First-principles data

According to LDA, ordered Al0.8In0.2N (Immm) has a mh* (harmonic average over directions) of 1.583 m_0.

According to LAK, α-trisilicon tetranitride (P31c) has a mh* (harmonic average over directions) of 1.432 m_0.

When unstrained SiC (3C, F-43m) is measured, the hole mass is 0.45 m_e. At the GGA-PBE level, 3C-carborundum (F-43m) (biaxially strained by +0.5% in the (001) plane) shows a mh* (harmonic average over directions) of 0.601 m_0.

According to RPBE, ordered Sn0.5Si0.5C (P3m1) has a mh* (harmonic average over directions) of 0.483 m_0.

At the PBE+D3(BJ) level, Si2GeN4 (P21/m) (uniaxial strain ε = -1% along [010]) shows a mh* (harmonic average over directions) of 1.206 m_0.

According to GGA-PBE, BaSrHfSnO6 (F-43m) (remark: doubtful) has a mh* (harmonic average over directions) of 1.231 m_0.

According to GGA-PBE, an ultrathin sheet of GaS (gallium monosulfide) (+4.5% in-plane biaxial strain) (remark: doubtful) has a mh* (harmonic average over directions) of 1.740 m_0.

At the GGA-PBE level, WO3 (tungstic oxide) (P1) (remark: doubtful) shows a mh* (harmonic average over directions) of 2.623 m_0.